A two-dimensional structure of Mo₄TeSeS₆ was studied in SevenNet-l3i5 (machine-learned potential), where its energy of mixing from Mo2SeS3 and Mo2TeS3 as such sheets equals 1.953 meV/atom.